Computed values

With r2SCAN meta-GGA, we obtain for clinosafflorite (CoAs<sub>2</sub>) a min. Co–1NN distance of 2.300 Å and a maximum first-shell Co–neighbour separation r<sub>max</sub> of 2.398 Å.